DFT results

Crystal & Symmetry & Method & Bulk elastic modulus [GPa] \\
\hline
Ca2P2O7 & C2/m & r²SCAN & 99 \\
trigonal La2CF2 & P-3m1 & r²SCAN & 101 \\
orthorhombic titanium niobium boride TiNb4B6 & Cmmm & r²SCAN & 270 \\
rhombohedral rhodium telluride Rh3Te8 & R-3 & r²SCAN+rVV10 & 72 \\
orthorhombic intermetallic Sc6CrRu5 & Cmmm & r²SCAN & 135 \\
trigonal strontium lanthanum selenide Sr2LaSe3 & P-3m1 & r²SCAN+rVV10 & 55 \\
orthorhombic intermetallic CoAl4 & Cmmm & r²SCAN & 118 \\
monoclinic TiSiTe6 & C2/m & r²SCAN+rVV10 & 26 \\